Simulation summary

reaction Al(acac)* → Al* + acac* on Al-terminated θ-CuAl2(001), acac: acetylacetonate / RPBE//rev-vdW-DF2 (remark: the surface itself rearranges; DFT didn't follow the whole path) / forward activation barrier from the adsorbed reactant 0.63 eV
clean (110) surface of molybdenum, reaction Mo(CO)6 → Mo(CO)5* + CO* at a full inhibitor layer of 1,2,4-triazole (bound by triazole → C2H3N3*; 2.6 per nm²), lateral cell area 1.54 nm², under 10 Pa of gas / transition-state theory on rev-vdW-DF2//r2SCAN+rVV10 (remark: not checked against measurements; from a constrained structure, not a true saddle; the inhibitors move aside, over an unknown barrier; the top may be a constrained point on the way into the layer; with estimated vibrations) / Arrhenius activation energy of the reaction from the adsorbed state at 250 °C 0.17 eV / lg(k/s⁻¹) for the reaction starting from the adsorbed state, 250 °C 9.2 / log10 of the probability of reaction per gas-surface collision at 250 °C -3.7
amorphous-phase InGaZnO₄, O atom (bonded to 3 In and 1 Zn; 3.42 Å from the defect) at an O vacancy holding one H (charge -1; as H on metal; the missing O was bonded to 2 Ga and 1 Zn; nearest metals Ga at 1.6 Å, Zn at 1.6 Å, Ga at 1.9 Å, Zn at 3.6 Å and Ga at 3.8 Å) / r2SCAN (remark: not checked against measurements; a learned potential made the glass; metals trap two of the electrons, and in HSE06 such forms are almost never as stable as charge +1; includes a lasting rearrangement of the glass; without the cell's charged background, about 0.2 eV higher per unit of positive charge; with the core hole its sign may differ) / ΔE_B(O 1s, initial state) with respect to the pristine-film O average 0.21 eV / defect-induced initial-state shift in the O 1s binding energy of the same atom -0.09 eV
clean (0001) surface of ruthenium, bis(ethylcyclopentadienyl)ruthenium adsorbed on a full inhibitor layer of (dimethylamino)trimethylsilane (bound by SiMe3(NMe2) → SiC5H14N* + ½ H2; 1.9 per nm²), cell footprint 1.57 nm² / rev-vdW-DF2//r2SCAN+rVV10 (remark: not checked against measurements) / adsorption energy for molecular (undissociated) adsorption, negative if favorable -0.56 eV
iridium acetylacetonate Ir(acac)3 on hydroxylated α-Al₂O₃(0001) with 15.3 bridging OH per nm², coverage 0.73 × 10¹⁴ cm⁻², molecular state / ωB97M-V//r2SCAN+rVV10 (remark: not checked against measurements) / ΔE_ads (negative means binding) -0.97 eV
MoSi2 (I4/mmm), randomly placed interstitial N atoms, 5.8 per 100 lattice sites / PBEsol / mass density 6.20 g/cc / (V − V_perfect)/V_perfect at equal number of lattice sites (uncertainty ≥ 0.5 pp) 4.0 %
a-InGaZnO (In:Ga:Zn = 1:2:1), Ga atom (bonded to 4 O; 2.84 Å from the defect) at an O vacancy (charge +2; the missing O was bonded to 1 In, 2 Ga and 1 Zn; nearest metals Ga at 2.4 Å, Zn at 2.5 Å, In at 2.5 Å, Ga at 2.8 Å and Ga at 3.6 Å) / r2SCAN (remark: not checked against measurements; a learned potential made the glass; without the cell's charged background, about 0.2 eV higher per unit of positive charge; with the core hole its sign may differ) / ΔE_B(Ga 1s, initial state) with respect to the pristine-film Ga average -0.06 eV / defect-induced initial-state shift in the Ga 1s binding energy of the same atom 0.03 eV
a-SiO₂ with an OH site density of 4.1 sites/nm², reaction O-H* + Hf(NMe2)4 → O-Hf(NMe2)3* + HNMe2 (Hf(NMe2)4 = tetrakis(dimethylamido)hafnium) at a full inhibitor layer of CF3COOH (bound by CF3COOH + OH* → C2O2F3* + H2O; 3.4 per nm²), lateral cell area 1.45 nm², under 10 Pa of gas / transition-state theory on HSE06-D3(BJ)//r2SCAN+rVV10 (remark: not checked against measurements; from a constrained structure, not a true saddle; one patch of a glass that a learned potential made; the slab has a lower form; with estimated vibrations) / lg(k/s⁻¹) for the reaction starting from the adsorbed state, 250 °C 4.2
CH₂NCH₂ adsorbed on the Ir(111) surface / rev-vdW-DF2 (remark: this method missed its lab check) / formation energy (gas-phase references: CH₄, NH₃, H₂) 1.81 eV
intact O₂ molecule in the interstitial space of amorphous In–Ga–Zn oxide (In/Ga/Zn = 3/1/1), site beside a cavity, triplet O₂ when q = 0, no metal–O bond at either end / DD-PBE0 (remark: a learned potential made the glass; not checked against measurements, and a related check on crystals missed; one site in one model) / (0/−2) charge transition level below the CBM 0.75 eV / (0/−1) charge transition level below the CBM 1.03 eV / (−1/−2) charge transition level below the CBM 0.46 eV
7-cation-layer brookite TiO₂(010) slab in vacuum, 9.2 x 5.4 x 5.1 Å reference cell for hkl, uncovered surfaces / r2SCAN+rVV10 (remark: not checked against measurements) / surface energy σ (mean of both faces) 1.28 J/m2 / magnitude of the vacuum potential step across the slab 0.01 eV
tetragonal (P42/nmc) ZrO₂ doped with Si on 6.25% of the cation sites, plus uncompensated vacancies on 1.56% of the O sites, stress-free, Zr₃₀Si₂O₆₃ SQS supercell, one configuration / HSE06 (remark: the same calculation in r2SCAN+rVV10 missed its lab check; the tetragonal cell is distorted, and is tetragonal only on average) / mean static k value at fixed strain 37.1 / lowest principal clamped static permittivity ε^S 21.5 / ε_2^S (static, ε_1^S ≤ ε_2^S ≤ ε_3^S, principal values) 39.7 / highest principal component of the static clamped-strain permittivity 50.1
amorphous HfO₂ film surface carrying 6.7 fluorine atoms per nm², reaction Hf(CO)* + CO(g) → Hf(CO)2* at a top Hf atom (originally bonded to 5 F and 1 O), simulation cell with a 1.19 nm² cross-section parallel to the surface / ωB97M-V//r2SCAN+rVV10 (remark: not checked against measurements; a state may be metastable; one patch of a glass that a learned potential made; the surface is metastable, as it has a lower form) / ligand-uptake reaction energy 0.27 eV
gas-phase reaction IrCp(CO)2 → Ir(CO)2 + Cp / a collision-limit estimate on PBE0-D3(BJ) (remark: not checked against measurements; spin-orbit coupling is treated only roughly) / maximum possible log10 k∞ at 200 °C, k∞ in s⁻¹ -24.1 / maximum possible log10 k∞ at 300 °C, k∞ in s⁻¹ -16.6 / maximum possible log10 k∞ at 400 °C, k∞ in s⁻¹ -11.3
gas-phase dissociative ionization e⁻ + In(vinyl)2 → In(vinyl)⁺ + C2H3 + 2 e⁻ / CCSD(T)//ωB97X-D3(BJ) (remark: not checked against measurements) / thermochemical threshold E_th(0 K) 8.91 eV
a-InGaZnO (In:Ga:Zn = 1:4:1), O atom (bonded to 1 In and 2 Ga at 1.83 to 2.16 Å) (the higher in coupling of 2 such), pristine, quenched model 1 / r2SCAN with semicore states (remark: such values missed their lab check; a learned potential made the glass) / NQCC C_Q for ¹⁷O 5.42 MHz
interstitial Cl in amorphous In-Ga-Zn oxide (In:Ga:Zn = 1:3:6), mean over sites, Fermi level at the conduction band minimum, against ½Cl2 / r2SCAN (remark: a learned potential made the glass; not checked against measurements) / formation energy at charge -1 -1.24 eV
the reaction Rh(acac)(cod)* → Rh(cyclo[CH2CH2CHCHCH2CHCHCH])(acac)* + H* on Rh(111) precovered with 10.2 H per nm², 1.57 nm² cell, acac: acetylacetonate, cod: 1,5-cyclooctadiene / rev-vdW-DF2 (remark: this method missed its lab check on clean surfaces' barriers; it binds differently on the clean surface) / E_TS(covered) − E_TS(clean), both relative to the gas phase 0.53 eV
third saddle point along the reaction coordinate for B–N cleavage by HF₂⁻ in water (SiBN modeled as a B(OH)₂-NHSiH₃ cluster), 3 further explicit waters, etchant at 1 mol/L, associative path; at this point: B-N breaks / B3LYP-D4/C-PCM / interatomic distance r(B-N) for the bond to the departing group 2.216 Å / magnitude of the imaginary frequency ν‡ 179 cm^-1
wurtzite AlN with Mg on 8.33% of the cation sites and Si on 8.33% of the cation sites, (0001) film at +3% biaxial strain, one quasi-random Al40Mg4Si4N48 cell / r2SCAN+rVV10 (remark: not checked against measurements) / longitudinal acoustic velocity along c (open circuit) 10.21 km/s
amorphous In-Ga oxide (In:Ga = 1:1), In atom (with a share of the trapped electrons; neighbours O at 2.16, 2.18, 2.23 and 2.32 Å; nearest metal In at 2.94 Å; 2.05 Å from the defect) at an O vacancy (charge 0; the missing O was bonded to 4 In; nearest metals In at 1.7 Å, In at 2.1 Å, In at 2.5 Å, In at 2.6 Å and Ga at 3.8 Å) / HSE06 on r2SCAN geometries (remark: such values missed their lab check, which had only other elements; a learned potential made the glass; includes a lasting rearrangement of the glass) / ¹¹⁵In nuclear quadrupole coupling constant (C_Q) 345 MHz / electric-field-gradient (EFG) asymmetry η 0.23
wurtzite AlN with O on 6.25% of the anion sites and compensating vacancies on 2.08% of the cation sites, (0001) film at +3% biaxial strain, Al47N45O3 cell / r2SCAN+rVV10 / Bader charge of Al (average) 2.50 e / Bader charge of N (average) -2.49 e / Bader charge of O (average) -1.76 e
gas-phase reaction Sn(OEt)4 → Sn(OH)(OEt)3 + C2H4 / PBE0-D3(BJ) (remark: not checked against measurements) / single-step enthalpy barrier at 298 K 247.3 kJ mol⁻¹ / single-step entropy of activation, ΔS‡, at 298 K and 1 bar 14 J/(mol K)
pristine p(2×2)-reconstructed Si(100) with buckled dimers, O atom (bonded to H and O, and to Si of the surface) of intact adsorbed H2O2, coverage 0.85 × 10¹⁴ cm⁻² / PBEsol ΔSCF on r2SCAN+rVV10 geometries (remark: not checked against measurements; at best metastable, as a reacted form is lower; less sure, as electrons probably drifted into a level that the hole pulls down) / O 1s binding energy shift relative to the O atom bonded to H and O in gas-phase H₂O₂ -1.60 eV